{"formula": "gaseous GeCl3(O2CH)", "case": "name: trichloro(formato)germane", "xc": "ωB97M-V//ωB97X-D3(BJ)", "O(2p) character of the hole left by vertical ionisation [%]": 78, "Cl(3p) character of the hole left by vertical ionisation [%]": 11, "H(1s) character of the hole left by vertical ionisation [%]": 8, "r_rms (ionized orbital, vertical ionization) [angstrom]": 1.7}
{"formula": "low-density amorphous InGaZnO4 (5.53 g/cm³) with one O atom replaced by N", "case": "charge q = 0, N bound to two Zn atoms at 1.85 and 1.88 Å and one In atom at 2.14 Å", "xc": "r²SCAN", "remark": "a learned potential made the glass", "Bader partial charge on that nitrogen [e]": -1.11}
{"formula": "Si-doped polar orthorhombic (Pca2_1) HfO2 with Si on 3.12% of the cation sites and uncompensated vacancies on 1.56% of the O sites", "case": "stress-free cell, one SQS of composition Hf31SiO63, uniform +P to -P reversal, polar ↔ spacer layers", "xc": "GGA-PBEsol", "remark": "the same calculation in r2SCAN+rVV10 missed its lab check; another path to the same state is lower; real films switch at far lower fields", "theoretical intrinsic coercivity from the steepest slope of the polarization-reversal path, forward [MV/cm]": 16.3, "intrinsic coercive field from the maximum slope of the switching path, backward [MV/cm]": 11.9}
{"formula": "gaseous Zr(tBu)Cl3", "xc": "PBE0-D3(BJ)", "central-atom-to-ligand Zr-C distance [angstrom]": 2.179, "central-atom-to-ligand Zr-Cl distance [angstrom]": 2.339, "intrinsic atomic orbital charge on the central Zr [e]": 1.29, "net Bader charge on the Zr center [e]": 2.27}
{"formula": "an α-In2Se3-type monolayer of In2Se3 at the transition state of uniform polarization reversal", "case": "the polar form is taken with its fourfold metal below and sixfold above, doped by two symmetric gates, carriers at 300 K, atoms held fixed", "xc": "r²SCAN+rVV10", "remark": "not checked against measurements", "electronic free energy relative to its polar form with 10×10¹³ holes per cm² [meV per 5-atom cell]": 59.96, "electronic free energy relative to its polar form with 3×10¹³ holes per cm² [meV per 5-atom cell]": 42.78, "electronic free energy relative to its polar form with 1×10¹³ holes per cm² [meV per 5-atom cell]": 38.30, "electronic free energy relative to its polar form with no carriers [meV per 5-atom cell]": 36.19, "electronic free energy relative to its polar form with 1×10¹³ electrons per cm² [meV per 5-atom cell]": 37.29, "electronic free energy relative to its polar form with 3×10¹³ electrons per cm² [meV per 5-atom cell]": 37.32}
{"formula": "unsupported 8-cation-layer (110) slab cleaved from ferroelectric o-HfO2 (Pca21)", "case": "polar axis along c, under -3% biaxial strain, clean surfaces", "xc": "r²SCAN+rVV10", "remark": "not checked against measurements; it may have no barrier to the lower form; only metastable", "surface formation energy (mean of both faces, relative to the equally strained crystal) [J/m²]": 2.27, "ΔE vs. unstrained bulk m-phase (P21/c) [meV per cation]": 745.4, "E − E_min (E_min: lowest energy found for this film) [meV per cation]": 51, "magnitude of the vacuum-level step across the film [eV]": 0.01}
{"formula": "clean Cu(111) surface after uptake of 6.1 I atoms/nm²", "case": "cell area 0.66 nm²", "xc": "rev-vdW-DF2//r²SCAN+rVV10", "remark": "r2SCAN+rVV10 missed its lab check on level shifts", "work function Φ [eV]": 4.78, "work function change relative to the unmodified surface [eV]": -0.28}
{"formula": "gas-phase reaction Si2Cl6 → 2 SiCl3", "xc": "rev-vdW-DF2//PBE0-D3(BJ)", "remark": "not checked against measurements", "enthalpy of reaction at 298 K [kJ mol⁻¹]": 286.1}
{"formula": "hydrogen interstitial impurity at the Σ3 (111)[1-10] symmetric tilt grain boundary of CsCl-type IrAl", "case": "solute coverage of one atom per 0.62 nm²", "xc": "r²SCAN", "remark": "not checked against measurements", "segregation energy for the energetically preferred site, interstitial solute in bulk IrAl as reference (negative = stable segregation) [eV]": -1.62}
{"formula": "amorphous Al2O3 with 7.2 OH/nm²", "case": "reaction O-H* + Hf(MeCp)2Me2 → O-Hf(MeCp)Me2* + MeCpH (Hf(MeCp)2Me2 = dimethylbis(methylcyclopentadienyl)hafnium), 2.22 nm² periodic slab, gas held at 10 Pa", "xc": "transition-state theory on optB88-vdW//r²SCAN+rVV10", "remark": "r2SCAN+rVV10 missed its lab check on sticking probabilities; includes a surface proton's move; one patch of a glass that a learned potential made; the slab has a lower form; with estimated vibrations", "log10 of the net rate per site in s⁻¹ at 150 °C, for this reaction in the absence of competing ones": 1.5, "log10 of the net rate per site in s⁻¹ at 250 °C, for this reaction in the absence of competing ones": 0.7, "log10 of the net rate per site in s⁻¹ at 350 °C, for this reaction in the absence of competing ones": 0.1, "log10 of the net rate per site in s⁻¹ at 450 °C, for this reaction in the absence of competing ones": -0.3}
{"formula": "gaseous Pt(OH)⁻", "case": "singlet, anion of: hydroxoplatinum", "xc": "ωB97X-D3(BJ)", "Pt–O separation [angstrom]": 1.928}
{"formula": "Mo(110) bearing 3.6 terrace F per nm²", "case": "etch step *MoO + *F → MoOF(g) (the Mo is an adatom, and takes F from the terrace), cell area 1.12 nm²", "xc": "r²SCAN+rVV10", "remark": "the open-shell product is less sure", "zero-point vibrational energy correction to the reaction energy, final state the separated products [eV]": -0.03}